Computed values

Within optB88-vdW, a Rb dopant on a K site in H<sub>3</sub>KO<sub>2</sub> (space group P2<sub>1</sub>/c) (site fraction 1/8) (remark: doubtful: it includes the strain energy of another functional's geometry) is found to have a substitution energy of 0.11 eV.

Within PBEsol+DMFT, Hf2Ru (space group P4/mmm) is found to have a largest lasting moment of a d shell in the paramagnet of 0.059 μB, a largest instantaneous moment of a d shell of 1.460 μB and a mass enhancement of the quasiparticles of 1.024.

A (010) thin film of AcLaS<sub>4</sub> (~8 Å thick, indexed on the ordered crystal's axes, outermost Ac replaced by Sc) was studied in HSE06 hybrid DFT, where its electron affinity equals 3.27 eV.

the (11-20) MoTa<sub>2</sub>W<sub>2</sub> surface (space group R-3m) (film thickness 9.0 Å) was studied in DFT (PBEsol), where its work function equals 4.77 eV.

A neutral Ni antisite on the Cu site in CuNiRu<sub>2</sub> (space group P2/m) (simulation box of 32 atoms) was studied in r²SCAN+rVV10, where its density of states within about 0.4 eV of the Fermi level equals 1.200 states/eV per atom.

C<sub>2</sub>Ge<sub>5</sub>PSi<sub>6</sub>Sn<sub>2</sub> (space group Cm) (distant dopant pair) was studied in mBEEF (remark: doubtful: it includes the strain energy of another functional's geometry), where its interaction energy of the pair (negative for attraction) equals 0.371 eV.

Within PBEsol0, RaSrHfSnO6 (space group F-43m) is found to have a theoretical widest gap near the Fermi level of 6.189 eV and a theoretical gap between filled and empty levels of 6.189 eV.

Within r2SCAN meta-GGA, the (1 0 0) AlGeSc surface (space group C2/m) (film thickness 8.2 Å) is found to have a work function of 3.24 eV.

Within DFT-LDA, a Mo dopant on a Si site in N<sub>2</sub>OSi<sub>2</sub> (space group Cmc2<sub>1</sub>) (site fraction 1/24) is found to have a net spin moment of the cell of 2.001 μB and a largest spin moment on one atom of 1.501 μB.

the (1 0 1) Sn<sub>2</sub>V surface (space group I4/mcm) (film thickness 8.3 Å) was studied in DFT (PBEsol), where its surface energy equals 1.09 J/m2.

Ca5Ag (space group C2/m) was studied in DFT (PBEsol), where its density of states within about 0.2 eV of the Fermi level equals 1.105 states/eV per atom, its shear modulus (Hill average) equals 9.40 GPa, its Young's modulus (Hill average) equals 24.51 GPa, its Poisson's ratio (Hill average) equals 0.304, its longitudinal speed of sound in a polycrystal equals 3.708 km/s and its transverse speed of sound in a polycrystal equals 1.968 km/s.

A neutral vacancy on the Nb sublattice (site 1 of 3) in C<sub>2</sub>Nb<sub>3</sub>Ta (space group Pmn2<sub>1</sub>) (simulation box of 24 atoms) was studied in r²SCAN+SOC, where its density of states within about 0.4 eV of the Fermi level equals 0.470 states/eV per atom.

A neutral vacancy on the S sublattice in SSeSn<sub>2</sub> (space group R3m) (simulation box of 28 atoms) was studied in r²SCAN+rVV10, where its mean outward shift of the defect site's first shell of neighbours equals -0.176 Å and its largest shift of a host atom equals 0.177 Å.

Within vdW-DF3-opt2, Pd<sub>14</sub>SnTi (space group P4/mmm) is found to have a density of states within about 0.4 eV of the Fermi level of 1.024 states/eV per atom.

Fe substituting for Co in MgLa2CoC (space group P4/mmm) (1 in 6) was studied in HSE06 hybrid DFT, where its density of states within about 0.4 eV of the Fermi level equals 0.487 states/eV per atom.

Within TM, the (0 0 1) AlMo surface (space group Fd-3m) (film thickness 4.6 Å) (remark: doubtful: it includes the strain energy of another functional's geometry) is found to have a surface energy of 2.78 J/m2.

A Bi dopant on a Sn site (site 1 of 3) in Ag<sub>3</sub>Ba<sub>2</sub>MgSn<sub>4</sub> (space group C222) (site fraction 1/12) was studied in r2SCAN meta-GGA, where its lattice constant a equals 6.749 Å, its lattice constant b equals 6.778 Å, its lattice constant c equals 12.05 Å, its mean distance from the doped site to its 4 nearest neighbours equals 2.977 Å and its change in volume per atom equals 0.937 %.

A Ru dopant on a Li site in ferroelectric LiNbO<sub>3</sub> (space group R3c) (dopant: Ru, 25%) was studied in HSE06 hybrid DFT, where its theoretical gap between filled and empty levels equals 0.000 eV.

the (10-10) CdSe<sub>4</sub>Sn<sub>3</sub> surface (space group R-3m) (film thickness 3.6 Å) was studied in HSE06 hybrid DFT, where its electron affinity equals 4.24 eV.

A (10-10) thin film of Mn<sub>3</sub>Sn (≈9 Å thick, Sn → Pb substitution at the outermost Sn sites) was studied in HSEsol (remark: doubtful: the result may owe much to the strain of another method's geometry), where its work function equals 4.38 eV.

Within DD-PBE0, a neutral B self-interstitial in B<sub>3</sub>N<sub>6</sub>NaSr<sub>4</sub> (space group Im-3m) (simulation box of 28 atoms) is found to have a theoretical gap between filled and empty levels of 2.229 eV, a net spin moment of the cell of 1 μB and a largest spin moment on one atom of 0.089 μB.

Within optB88-vdW, Bi<sub>4</sub>BrCa<sub>4</sub>Cl<sub>2</sub>IO<sub>8</sub> (space group Cm) (remark: doubtful: it includes the strain energy of another functional's geometry) is found to have an energy of formation of -2.31 eV/atom.

Within N12, a sheet of CaPb2Br6 is found to have an ionization energy of 6.84 eV.

A neutral vacancy on the Se sublattice (site 1 of 3) in Pb<sub>7</sub>S<sub>2</sub>Se<sub>5</sub> (space group C2/m) (42-atom host supercell, chemical potentials taken from the elemental phases) was studied in PET-OMAD-S (machine-learned potential), where its defect formation energy equals 2.10 eV.

Cu substituting for Ga in CaRh2GaSi (space group P4/nmm) (1 in 6) was studied in MACE-MPA-0 (machine-learned potential), where its substitution energy equals 1.01 eV.

Within HSE06 hybrid DFT, a Sb dopant on a Zn site in BaSe<sub>2</sub>Zn (space group P4<sub>2</sub>/m) (site fraction 1/8) is found to have a theoretical widest gap near the Fermi level of 1.018 eV, a theoretical gap between filled and empty levels of 1.018 eV, a net spin moment of the cell of 1 μB and a largest spin moment on one atom of 0.210 μB.

the (0 1 0) Bi<sub>2</sub>O<sub>2</sub>Se<sub>3</sub>Sr<sub>2</sub> surface (space group C2/m) (film thickness 4.1 Å) was studied in rev-vdW-DF2, where its electron affinity equals 2.95 eV.

Al substituting for Ga in Ti3Zn2Ga (space group C2/m) (1 in 6) was studied in r2SCAN meta-GGA, where its lattice constant a equals 3.995 Å, its lattice constant b equals 11.97 Å, its lattice constant c equals 3.839 Å, its mean distance from the doped site to its 12 nearest neighbours equals 2.794 Å and its change in volume per atom equals 0.236 %.

Within DFT (PBEsol), the (0 0 1) AgF<sub>4</sub>Pd surface (space group P2<sub>1</sub>/c) (film thickness 11.2 Å) is found to have an electron affinity of 6.59 eV.

MgNi3B (space group Pm-3m) was studied in DFT (PBEsol) (remark: doubtful: the average over energy may be far from the value at the Fermi level itself, and can even change the other way), where its density of states within about 0.4 eV of the Fermi level equals 0.549 states/eV per atom.

Within GFN1-xTB (tight binding), Al5As2P2Sb (space group Imm2) is found to have a shear modulus (Hill average) of 30.06 GPa, a Young's modulus (Hill average) of 78.78 GPa, a highest zone-centre vibration of the computed cell of 430.9 cm⁻¹, an energy of mixing from Al5As4Sb and Al5P4Sb in the Imm2 structure of -25.09 meV/atom, a Poisson's ratio (Hill average) of 0.310 and a Vickers hardness (empirical estimate) of 4.539 GPa.

the (0 0 1) PtY<sub>2</sub> surface (space group Pnma) (film thickness 13.1 Å) was studied in r²SCAN+D3(BJ)-ATM, where its density of states within about 0.4 eV of the Fermi level equals 0.921 states/eV per atom.